Computed values

r2SCAN gives tetragonal CaRhSi [P4/nmm, tetragonal] (no spin) a theoretical E_gap of 0.0 eV.
HSEsol predicts that tetragonal K₂BaBr₄ [I4̄2d, tetragonal] has a theoretical E_gap of 5.5 eV.